First-principles data

At the HSE06 hybrid DFT level, a Si atom (bonded to 3 Si at 2.33 to 2.40 Å; 0.0 Å from the defect's centre; 0.7 Å into the Si from the Si/SiO2 interface at the channel's lower face) at a Si dangling bond (backed by three Si) (charge 0; spin moment 1 μB; 0.7 Å into the Si from the Si/SiO2 interface at the channel's lower face) in a stack of La-doped HfO2/SiO2 on Si(001) (remark: one small model of the interface) shows a ground-state IAO charge of Si of -0.05 e.

According to r2SCAN+rVV10, the reaction B(CH3)3(g) → B(CH3)2* + CH3* (dissociative adsorption) at two neighbouring top atoms (bare Si and bare Si) on otherwise hydrogen-covered 4H-SiC(0001) (A = 0.98 nm² per surface cell) (remark: this method missed its lab check on barriers; a spin crossing wasn't calculated) has an Ea from the adsorbed state of 0.10 eV, an activation energy of the reverse reaction of 1.98 eV and an energetic span of the reaction path (largest rise from any state to a later one) of 0.10 eV.

According to r2SCAN+rVV10, (Mg, O)-codoped zb-GaN (Mg on 2.08% of cation sites, O on 2.08% of anion sites) (stress-free, Ga47MgN47O SQS supercell, one configuration) has an effective CN of Ga of 4.0, an average bond distance of Ga to its bonded neighbors of 1.943 angstrom, an effective CN of Mg of 4.0, an average bond distance of Mg to its bonded neighbors of 2.022 angstrom, an effective CN of N of 4.0 and an average bond distance of N to its bonded neighbors of 1.944 angstrom.

According to r2SCAN meta-GGA, an O atom (bonded to 1 In and 2 Ga; 3.08 Å from the defect) at an O vacancy (charge 0; the missing O was bonded to 2 In and 1 Ga; nearest metals In at 1.6 Å, In at 1.8 Å, Ga at 2.2 Å, Ga at 3.6 Å and Ga at 3.7 Å) in amorphous InGaO_x (In/Ga = 1/1) (remark: not checked against measurements; a learned potential made the glass; with the core hole its sign may differ) has an O 1s BE shift (initial state only) vs. mean O BE of the defect-free film of -0.40 eV and an O 1s BE shift (initial state only, same atom, defective minus pristine) of -0.04 eV.

At the r2SCAN+rVV10 level, a C atom (bonded to 3 H and O; one of 2 alike) of gaseous dimethyl ether (Me2O) (isolated molecule) shows a min. C-H bond distance of 1.09 angstrom, a longest C–H bond length of 1.10 angstrom and a bond distance R(C–O) of 1.41 angstrom.

At the scalar-relativistic ωB97M-V level, a pair of neutral Co and Tc atoms in vacuum (lowest-energy electronic solution found, vs. two non-interacting atoms) (remark: not checked against measurements) shows an interaction potential at an internuclear distance of 0.25 Å of 11726.7 eV, an interaction potential at an internuclear distance of 0.3 Å of 7526.2 eV, an interaction potential at an internuclear distance of 0.35 Å of 5045.6 eV, an interaction potential at an internuclear distance of 0.4 Å of 3509.3 eV, an interaction potential at an internuclear distance of 0.45 Å of 2499.4 eV and an interaction potential at an internuclear distance of 0.5 Å of 1829.3 eV.

At the r2SCAN meta-GGA level, Si on Zr's site in monoclinic ZrO2 (P21/c) (net spin 0 μB at charge 0 and 1 μB at charge -1, in a metastable form at charge 0) (remark: other motions may carry the capture; the host also self-traps holes; from an extrapolated curve; such barriers missed their lab check, and real ones can be far lower) shows a Marcus barrier for hole capture in charge state -1 of 0.71 eV.

At the DFT (PBEsol) level, ZrO2 (polar orthorhombic, No. 29) doped with Ga and Ta on 3.12% and 3.12% of the cation sites respectively (zero external stress, one Zr30GaTaO64 SQS supercell, one domain, index 1 for the long axis and 3 for the polar axis, pointing along P relative to fluorite) (remark: not checked against measurements) shows a piezoelectric tensor component d33 of -2.5 pm/V, a piezoelectric tensor component d31 of -3.7 pm/V, a piezoelectric tensor component d32 of -3.1 pm/V, a piezoelectric tensor component d15 of -4.0 pm/V, a piezoelectric tensor component d24 of 10.7 pm/V and a d33,f (clamped film, along c) of -4.58 pm/V.

According to r2SCAN-D4//ωB97X-D3(BJ), the dissociative attachment process e + BHI → H + BI⁻ in the gas phase (remark: not checked against measurements) has a 0 K thermochemical limit for the reaction of 2.38 eV.

According to optB88-vdW//PBE0-D3(BJ), the gas-phase reaction CH3N(CH3)CH2CHNCH3 → CH3NCHCH2 + N(CH3)2 (remark: not checked against measurements) has a ΔH_298K of reaction of 255.4 kJ/mol.

According to rev-vdW-DF2, dissociation of adsorbed MoOBr2 into MoBr2* and O* on Si-terminated Mo5Si3(110) (remark: the saddle has no imaginary mode on a rigid slab; the barrier may be too low, as DFT didn't follow the whole path) has a TS Mo···O distance (bond cleavage) of 2.79 angstrom, a transition-state net Bader charge of the adsorbate of -1.25 e and a zero-point energy contribution to the forward activation barrier of -0.03 eV.

At the DFT (PBEsol) level, a substitutional calcium impurity (Ca_Ge) in diamond-cubic Ge (q = -2, Ca displaced from the lattice site on relaxation, similar to a vacancy–interstitial complex) (remark: its small supercell probably lowers the symmetry; from a small supercell, whose images affect the defect strongly; the host's gap nearly or wholly closes in this functional; rough, as an atom is too loosely held to be harmonic; sensitive to a small gap between the defect's levels) shows a smallest eigenvalue of the on-site force-constant matrix of Ca of 2.7 eV/Å², an intermediate principal value of the onsite force-constant tensor Φii of the calcium atom of 3.1 eV/Å² and a Ca self-force constant along the stiffest principal axis of 8.6 eV/Å².

At the r2SCAN meta-GGA level, Mn on Ir's site at the coherent twin boundary on (111) in Ir (Fm-3m) shows a magnetic moment of Mn at the site nearest the fault plane of 3.47 μB and a m_Mn away from the fault (bulk-like site) of 3.41 μB.

At the ωB97M-V//r2SCAN+rVV10 level, MeSH adsorbed on bare Cu2O(111) (not dissociated, surface concentration 0.81E14 cm-2) (remark: not checked against measurements) shows an energy of adsorption, negative when adsorption is favorable of -1.63 eV.

At the PBEsol + Landauer transport level, the B20 CoSi(001) / 7 atomic planes of N-terminated rock-salt TaN(111) / B20 CoSi(001) junction (bottom layer first, near-coincidence cell with 5, 12 and 5 surface unit cells, strain no more than 2.7%, twist angles between neighbouring crystals' close-packed directions θ1 = 7°, θ2 = 7°) (remark: the same calculation in r2SCAN missed its lab check on sharp joins of pure metals; an idealized interface; a layer is distorted or partly rebuilt; may not be converged; sensitive to the cell, as the crystal has few channels; its magnetic state is unsure; a lower structure may exist) shows a RA product of 39.0 fΩ m², an average reflection probability R of 75.5 % and a G/A (Landauer) of 0.01933 ×10¹⁵ S/m².

At the r2SCAN+SOC level, Zr9Pt11 (I4/m) (r2SCAN structure) shows a Sharvin conductance per unit area through the (001) plane of 0.316 ×10¹⁵ S/m², a Sharvin conductance per unit area through the (100) plane of 0.241 ×10¹⁵ S/m², a Sharvin conductance per unit area through the (110) plane of 0.233 ×10¹⁵ S/m², a Sharvin conductance per unit area through the (101) plane of 0.297 ×10¹⁵ S/m² and a Sharvin conductance per unit area through the (111) plane of 0.284 ×10¹⁵ S/m².

According to r2SCAN meta-GGA, an O atom (bonded to 1 In and 2 Ga; 2.89 Å from the defect) at interstitial H (charge -1; as H on metal; nearest metals Ga at 1.6 Å, Ga at 2.2 Å, Ga at 3.2 Å, Ga at 3.3 Å and In at 3.4 Å) in amorphous In-Ga-Zn oxide (In:Ga:Zn = 1:4:1) (remark: not checked against measurements; a learned potential made the glass; usually not the lowest form at this charge; includes a lasting rearrangement of the glass; without the cell's charged background, about 0.2 eV higher per unit of positive charge; with the core hole its sign may differ) has an O 1s BE shift (initial state only) vs. mean O BE of the defect-free film of 0.11 eV and an O 1s BE shift (initial state only, same atom, defective minus pristine) of 0.11 eV.

According to r2SCAN meta-GGA, an In atom (with a share of the trapped electrons; neighbours O at 2.10, 2.11, 2.12 and 2.51 Å; nearest metal Ga at 2.76 Å; 1.8 Å from the defect) at an O vacancy (charge 0; the missing O was bonded to 1 In, 1 Ga and 2 Zn; nearest metals Ga at 1.7 Å, In at 1.8 Å, Zn at 2.5 Å, Zn at 2.6 Å and Ga at 3.4 Å) in amorphous InGaZnO4 (cooled at 270 K/ps) (remark: such values missed their lab check, which had only other elements; a learned potential made the glass) has a C_Q (e²qQ/h) of ¹¹⁵In of -197 MHz and an asymmetry ηQ of the quadrupole coupling tensor of 0.87.

At the TASK level, a Si dangling bond (backed by three C) with added SH near the interface of SiO2 on the polar faces of 4H-SiC (distance from interface 1 0.8 Å, within 4H-SiC, (0001) Si-face in contact with SiO2) (remark: one site in one model; shallow levels aren't counted; a lower structure may be missing; the passivant also bonds to other atoms) shows a lowest-energy charge state throughout the 4H-SiC gap of 0.00 e.

According to DFT-LDA, wurtzite ZnO with a Mg cation site fraction of 50% and every dopant column along c fully occupied (unstressed, Zn24Mg24O48 simulation cell, polarization switching of 48 f.u. along the lowest unconstrained path identified) (remark: not checked against measurements; its saddle is one of uniform reversal) has an energy barrier for polarization reversal of 38.5 meV per formula unit.

According to r2SCAN-D4//ωB97X-D3(BJ), the gas-phase dissociation TiCl3(NMe2) → TiCl3 + NMe2 (remark: not checked against measurements) has a bond dissociation energy (BDE) at 0 K of 3.18 eV.

At the r2SCAN on r2SCAN+rVV10 geometries level, a free-standing cubic (P-43m) HfO2(111) slab with 5 cation layers (at -4.5% biaxial strain, bare, held to its symmetry) (remark: not checked against measurements) shows a ΔE_bulk of the parent crystal at the same strain vs. the strain-free m-phase (P21/c) of 285.0 meV per cation.

According to ωB97M-V//ωB97X-D3(BJ), the gas-phase dissociative electron attachment e⁻ + AlI → Al⁻ + I (remark: not checked against measurements) has a 0 K thermochemical limit for the reaction of 3.37 eV.

According to r2SCAN+rVV10, Si dangling bond with two N and one O back bonds near the Si(001)/Si4O5N2 interface (1.9 Å into the amorphous Si4O5N2 from interface 1, total charge 0, reaction: Si-H + H′2 → Si-H′ + HH′) (remark: one path at one site in one model; not checked against measurements) has a relative energy of the initial configuration (zero: neutral passivated defect alone + gaseous H2) of -0.13 eV, an energy of the transition state with respect to a lone neutral passivated site and a free H2 molecule of 2.61 eV and a relative energy of the final state (zero = neutral passivated site alone + H2 gas) of -0.13 eV.

At the PBE0-D3(BJ)//ωB97X-D3(BJ) level, the gas-phase ion-pair formation e⁻ + In(OiPr)3 → In(OiPr)2⁻ + OiPr⁺ (rearranged) + e⁻ (remark: not checked against measurements) shows a 0 K thermochemical limit for the reaction of 6.04 eV.

At the HSE06 on r2SCAN+rVV10 geometries level, layered hexagonal (held flat) AlN with B on 20.8% of the cation sites (stress-free, one quasi-random Al38B10N48 cell) (remark: this method missed its lab check) shows a calculated bandgap (counting any defect levels) of 4.5 eV.

At the PBE0-D3(BJ) on r2SCAN+rVV10 geometries level, the reaction Al-O + H2S → Al-SH + H-O of one molecule with one Al-O bond in Al2O3 with an amorphous structure (local geometry of one site picked for low-energy transition and final states: 1.88 Å bond from the attacked Al (5 O ligands) to the leaving O (bound to 3 Al, angles to the bond 94° and 131°)) (remark: not checked against measurements; a learned potential made the glass; other bonds change too; the search is unsure in glasses with a metal) shows an insertion energy of the intact molecule from the gas phase to a site beside the bond in the empty glass of 0.25 eV.

According to ωB97M-V//ωB97X-D3(BJ), the gas-phase dissociative electron attachment e⁻ + cyclohexene → C6H9⁻ (SMILES [CH]1C=CCCC1) + H (remark: not checked against measurements) has a 0 K thermochemical limit for the reaction of 3.33 eV.

At the rev-vdW-DF2 level, SiCl2CH3 on Si-terminated tetragonal WSi2(112) (remark: this method missed its lab check; some starts fell apart, so it may be short-lived) shows an energy of formation from CH4(g), SiH4(g), HCl(g) and H2(g) of -2.62 eV.

At the r2SCAN meta-GGA level, W (No. 229) (under uniaxial strain perpendicular to (110), in-plane lattice parameters fixed) (remark: past the first instability in r2SCAN) shows an interatomic distance for the most elongated W–W neighbor pair under 24% tensile strain of 3.197 angstrom, an interatomic distance for the most elongated W–W neighbor pair under 27% tensile strain of 3.255 angstrom, an interatomic distance for the most elongated W–W neighbor pair under 30% tensile strain of 3.314 angstrom and an interatomic distance for the most elongated W–W neighbor pair under 33% tensile strain of 3.373 angstrom.

According to optB88-vdW//rev-vdW-DF2, the F(ads) layer on Si/Ti-terminated TiSi2(131) (C54 structure with a < b < c) (in-plane cell area 1.11 nm²) (remark: not checked against measurements; the surface itself rearranges; at best metastable in rev-vdW-DF2; may be far too high, as forms that rebuild the surface were set aside) has an average formation energy per adsorbate with respect to F2 gas, 18.1 adsorbates/nm² of -3.65 eV.

At the G0W0@r2SCAN + r2SCAN relaxation energies level, Y on Be's site in wurtzite BeO (P63mc) (remark: less sure for a partly filled d or f shell; the host's gap may be too narrow; the carriers probably lie mostly on the host's atoms; not converged with the cell's size; not checked against measurements) shows a double acceptor level (2-/-) above Ev of 9.58 eV.